Computed values

[DD-RSH-CAM] tetragonal perovskite BaTiO3, manganese replacing barium (remark: the perfect host is probably unstable at 0 K; this method missed its lab check): lowest stable charge state q = -1 e
[r2SCAN+rVV10 with HSE06 band edges] 2H-MoTe2 (P6_3/mmc), silver replacing molybdenum (remark: a charge may not be stable; a further charge may be stable): lowest stable charge state q = -2 e
[DD-RSH-CAM] cubic Al8SbAs7 (F-43m), potassium replacing aluminum, ordered alloy, 16e Wyckoff site, 4-fold As coordination, average bond length 2.48 Å: lowest stable charge state q = -2 e